DFT results

compound	system	functional	result
corderoite (Hg3S2Cl2)	-	r²SCAN+rVV10	isochoric specific heat at 298 K 0.224 J/(g K)
wurtzite magnesium telluride	valence-band holes	PBEsol on HSE06 bands + SOC	conductivity mass at 300 K (a) 1.2 m_e; conductivity mass at 300 K (c) 0.97 m_e